Simulation summary

Within PBEsol on r2SCAN geometries, Cu_Ta in a-Ta4N5 (averaged over sites) (remark: not checked against measurements; a learned potential made the glass) is found to have a substitution energy (against bulk Cu and bulk Ta) of 2.24 eV.
Within binary-encounter-Bethe (BEB) theory on Hartree-Fock orbitals with an ωB97M-V threshold, gaseous HfBr(NMe2) (name: bromo(dimethylamido)hafnium) (remark: not checked against measurements; Hartree-Fock's electronic state may differ from DFT's; the spin-orbit correction may lower a closed shell slightly too much) is found to have a total electron-impact ionization cross section at 8 eV of 0.508 Å², a total electron-impact ionization cross section at 10 eV of 1.40 Å², a total electron-impact ionization cross section at 12 eV of 2.53 Å², a total electron-impact ionization cross section at 15 eV of 4.80 Å², a total electron-impact ionization cross section at 20 eV of 8.46 Å² and a total electron-impact ionization cross section at 30 eV of 13.1 Å².